Calculated properties

Crystal  Symmetry  Case  Functional  Remark  Result
GaInSe2  P63mc  two-dimensional (2D) nanosheet, 2-layer slab  PBE+D3(BJ)  -  average nearest-neighbor distance ⟨d_NN⟩ 2.571 Å; geometric thickness (center to center of the outermost atoms) 13.33 Å; mean spacing of neighbouring layers 8.211 Å
face-centered cubic technetium  -  substitutional ruthenium impurity, 1 out of 27  DFT (PBEsol)  -  average DOS within approximately ±0.4 eV of the Fermi level 1.087 states/eV per atom
MoSe4Te4W3  Cm  neutral tungsten vacancy defect (next to 5 Se and 1 Te), 24 atoms per supercell, pure elements as reference  DFT (PBE)  doubtful: it includes the strain energy of another functional's geometry  defect formation energy 3.73 eV
zinc-blende GeSi  -  -  DFT (PBE)  -  Hill shear modulus 56.19 GPa; VRH-averaged elastic modulus E 134.3 GPa; elastic tensor component C11 130.5 GPa; elastic tensor component C12 45.08 GPa; elastic tensor component C44 67.49 GPa; Poisson's ratio (Voigt–Reuss–Hill average) 0.196
AsFe2Ni2P  R-3m  -  DFT (PBEsol)  -  ΔE_f -0.32 eV/atom
STeZn2  P3m1  neutral tellurium-on-zinc antisite defect (site 6 of 6), 36 atoms per supercell, pure elements as reference  PET-OMat-S (machine-learned potential)  -  defect formation energy 2.87 eV
B2FeV  Amm2  copper replacing iron, 1 out of 7  DFT (PBE)  -  average DOS within approximately ±0.4 eV of the Fermi level 0.552 states/eV per atom; spin polarization around the Fermi energy -4.32 %; M_tot per cell 10.4 μB; maximum local spin moment 1.601 μB
(10-10)-oriented SSe2Zn3 surface  P63mc  6.9 Å slab  DFT (PBE)  -  electron affinity χ 3.84 eV